Calculated properties

GdCoC2 in Amm2 by r²SCAN → stiffness coefficient c44 146 GPa, stiffness coefficient c55 82.6 GPa, stiffness coefficient c66 83.7 GPa
MgFe4Al8 in I4/mmm by r2SCAN with spin–orbit coupling → spin-only saturation magnetization μ₀M_s 0.47 T